{"formula": "amorphous InGaZnO4 generated with a cooling rate of 3 K/ps", "case": "O atom (bonded to 2 In and 2 Zn; 3.53 Å from the defect) at an O vacancy (charge +2; the missing O was bonded to 1 In and 2 Ga; nearest metals Ga at 2.4 Å, Zn at 2.7 Å, Ga at 2.7 Å, In at 2.8 Å and Zn at 2.8 Å)", "xc": "LAK on r2SCAN geometries", "remark": "such values missed their lab check; a learned potential made the glass", "¹⁷O quadrupolar coupling constant C_Q [MHz]": 1.97}